PBE+D3(BJ) run on AsVSe4 in P-6m2 finished: ΔHf = -0.25 eV per atom